Calculated properties

Task: estimate the ωB97M-V/SMD//B3LYP-D4 result for hydrolytic cleavage of the silicon–oxygen bond of the SiO2 model compound SiF3-OSi(OSiH3)3 facilitated by aqueous H3PO4 (3 added explicit waters, c(etchant) = 1 mol/L, along the associative path) (remark: this method missed its lab check; a structure keeps a stray imaginary mode).
Answer: Gibbs energy of the third intermediate relative to the separated reactants (adduct, 25 °C) 28.6 kJ/mol

Q: What does ωB97M-V/C-PCM//B3LYP-D4 give for the aqueous cleavage of the Si-O bond of Si(OH)3-OGa(OH)2(H2O) (a cluster model of a silicate of Ga) by HF with H3O⁺ (3 further explicit waters, etchant at 1 mol/L, its parts already together, associative path) (remark: this method missed its lab check; includes the metal's uptake of water; the metal may hold too few waters; forms with a further bridge, which can be much lower, were left out)?
A: The Gibbs energy of the third intermediate relative to the separated reactants (adduct, 25 °C) is -29.1 kJ/mol, the Gibbs energy of the fourth transition state relative to the separated reactants (H transfer, 25 °C) is -11.7 kJ/mol, the Gibbs energy of the fourth intermediate relative to the separated reactants (adduct, 25 °C) is -58.7 kJ/mol, the Gibbs energy of the fifth transition state relative to the separated reactants (Si-O breaks, 25 °C) is -24.6 kJ/mol and the Gibbs energy of the product complex relative to the separated reactants (25 °C) is -51.9 kJ/mol.

Q: What does ωB97M-V/SMD//B3LYP-D4 give for the Ti–O bond-breaking reaction between HF2⁻ and Ti(OSiH3)2(OH)-OSiH3 (titanium silicate in the cluster approximation) under aqueous conditions (3 extra explicit H2O, [etchant] = 1 M, incoming ligand coordinates to the metal first) (remark: this method missed its lab check; includes the metal's uptake of water; the metal may hold too few waters; forms with a further bridge, which can be much lower, were left out)?
A: The Gibbs energy of the third intermediate relative to the separated reactants (with the bond whole and a new group other than water on the metal, 25 °C) is -28.2 kJ/mol and the Gibbs energy of the product complex relative to the separated reactants (25 °C) is -31.3 kJ/mol.